Calculated properties

r²SCAN gives HfNb4 (R-3m) a density of 9.748 g/cm3, a mean nearest-neighbour distance of 2.805 Å, a unit-cell edge length a of 4.771 Å, a c of 14.26 Å and a mean distance between the hafnium site and the 8 closest atoms of 2.939 Å.
r²SCAN predicts that GeScZn2 (P4/mmm) has a density of 6.318 g/cm3, a mean nearest-neighbour distance of 2.789 Å, a unit-cell edge length a of 3.944 Å, a c of 4.196 Å and a mean distance between the scandium site and the 12 closest atoms of 2.849 Å.
r²SCAN predicts that Cu2InPd4Sn (Cmmm) has a density of 10.69 g/cm3, a mean nearest-neighbour distance of 2.743 Å, a unit-cell edge length a of 5.771 Å, a b of 7.361 Å, a c of 5.750 Å and an average distance from In to its 12 nearest neighbors of 2.792 Å.
r²SCAN gives Cd3S2Se2Sn (R3m) a density of 6.218 g/cm3, a mean nearest-neighbour distance of 2.799 Å, a unit-cell edge length a of 4.004 Å, a c of 39.13 Å and a mean distance between the tin site and the 6 closest atoms of 2.920 Å.
GGA-PBEsol predicts that Ge3S2Se2Sn2Te (Cm) has a density of 5.607 g/cm3, a mean nearest-neighbour distance of 2.622 Å, a unit-cell edge length a of 12.73 Å, a b of 5.742 Å, a c of 8.936 Å and a lattice parameter β (conventional cell) of 133.1 degrees.
GGA-PBEsol predicts that Au2SSnTe2 (P3m1) has a density of 9.607 g/cm3, a mean nearest-neighbour distance of 2.784 Å, a unit-cell edge length a of 4.049 Å, a c of 9.740 Å and a mean distance between the gold site and the 6 closest atoms of 2.809 Å.
r²SCAN gives Al4Bi2NP (Pm) a density of 5.365 g/cm3, a mean nearest-neighbour distance of 2.239 Å, a unit-cell edge length a of 6.471 Å, a b of 3.880 Å, a c of 7.038 Å and a lattice parameter β (conventional cell) of 90.41 degrees.
r²SCAN predicts that AsBaSi (P-6m2) has a density of 4.785 g/cm3, a mean nearest-neighbour distance of 2.894 Å, a unit-cell edge length a of 4.458 Å, a c of 4.847 Å and a mean distance between the arsenic site and the 3 closest atoms of 2.574 Å.
r²SCAN gives Al7As3Sb4 (R3m) a density of 4.021 g/cm3, a mean nearest-neighbour distance of 2.549 Å, a unit-cell edge length a of 4.218 Å, a c of 72.43 Å and a mean distance between the aluminum site and the 4 closest atoms of 2.586 Å.
r²SCAN predicts that Ti (Fddd) has a density of 4.621 g/cm3, a mean nearest-neighbour distance of 2.762 Å, a unit-cell edge length a of 2.859 Å, a b of 5.149 Å, a c of 9.346 Å and a mean distance between the titanium site and the 10 closest atoms of 2.854 Å. Experiment gives Ti (P63/mmc) a density of 4.5 g/cm³ (wire).
r²SCAN gives As2GaIn (Cm) a density of 5.435 g/cm3, a mean nearest-neighbour distance of 2.506 Å, a unit-cell edge length a of 15.42 Å, a b of 4.149 Å, a c of 7.204 Å and a lattice parameter β (conventional cell) of 117.5 degrees.
GGA-PBEsol gives AgCo4Nb (F-43m) a density of 9.907 g/cm3, a mean nearest-neighbour distance of 2.482 Å, a unit-cell edge length a of 6.639 Å and a mean distance between the silver site and the 16 closest atoms of 2.783 Å.